Task: estimate the r²SCAN result for Sm<sub>3</sub>Rh<sub>2</sub> (R-3).
Answer: 5d-projected local density of states at the Fermi level per eV per samarium atom 0.67 and 4d-projected local density of states at the Fermi level per eV per rhodium atom 0.25

Task: estimate the r²SCAN result for CaAuGa<sub>4</sub> (Cmcm).
Answer: ω<sub>p</sub> 4.83 eV, RMS Fermi velocity 8.55 ×10⁵ m/s, ρ<sub>0</sub> × λ 19.2 ×10⁻¹⁶ Ω m², minimum plasma energy ħω_p 4.25 eV, ω<sub>p</sub>,max 5.60 eV and ρ × λ (best axis) 15.4 ×10⁻¹⁶ Ω m²

Task: estimate the r²SCAN result for Co7Ir3 (C2/m).
Answer: average Co Bader charge 0.32 e and average Ir Bader charge -0.74 e

Q: What does r²SCAN give for the Mössbauer signal from 155Gd nuclei in GdPtAl (Pnma)?
A: The Gd Mössbauer isomer shift with respect to a source in SmPd<sub>3</sub> is 0.26 mm/s, the gadolinium nuclear quadrupole coupling e²Qq is 4.93 mm/s, the zz component of the Gd electric-field-gradient tensor in its principal axis system is 11.2 ×10²¹ V/m² and the Gd quadrupolar asymmetry parameter η<sub>Q</sub> is 0.07.